Task: estimate the SevenNet-l3i5 (machine-learned potential) result for an atomically thin sheet of ordered VS1.5Se0.5 (biaxial strain ε∥ = +2%).
Answer: energy relative to the unstrained cell 8.989 meV/atom and mean in-plane stress, positive in tension 2.324 N/m

Task: estimate the LDA result for HfWN2 (P3m1) (remark: doubtful: it includes the strain energy of another functional's geometry).
Answer: formation energy -0.93 eV per atom

Q: What does GGA-PBEsol give for Pb2ZrHfO6 (Pmm2) ((001) biaxial strain, ε = -1%) (remark: doubtful)?
A: The hole mass (harmonic mean over directions) is 0.538 m_e.

Q: What does PBE+D3(BJ) give for W2MoS6 (Cm)?
A: The volume is 17.3 Å³ per atom.